| crystal | system | functional | remark | change in antimony 3d binding energy from its perfect-crystal value [eV] |
|---|---|---|---|---|
| gallium(III) antimonide (GaSb) | sulfur replacing antimony, charge +1, atom: Sb with 4 Ga at 2.65 to 2.68 Å, 4.3 Å from the defect | HSE06 ΔSCF on r2SCAN geometries | such values missed their lab check, which had only other elements; one k-point can split like atoms by about 0.3 eV | 0.22 |